First-principles data

r²SCAN+rVV10 gives the reaction Ga-O-H* + Zr(NMe2)4 → Ga-O-Zr(NMe2)3* + HNMe2 (next cycle's ligand exchange; following O-H* + GaMe3 → O-GaMe2* + CH4 and then O-GaMe2* + H2O → O-GaMe(OH)* + CH4 and then O-GaMe(OH)* + H2O → O-Ga(OH)2* + CH4; the grafted Ga is bonded to one O and one OH of the surface) on α-cristobalite SiO<sub>2</sub>(101) surface with 4.9 single silanol groups/nm² (lateral cell size 1.63 nm²) (remark: other bonds change too; the starting surface has a lower form) a change in the supercell dipole moment along the outward surface normal from the pre-reaction surface to the TS of 0.63 e Å, a position of the slab's highest filled level on the vacuum scale following the reaction and release of any volatile product of -5.17 eV, a lowest unoccupied eigenvalue of the final-state slab (E<sub>vac</sub> = 0, any gas-phase product removed) of -1.40 eV and a reaction-induced change in the cell's outward surface dipole, with any gaseous byproduct removed, relative to the surface before the step of 0.83 e Å.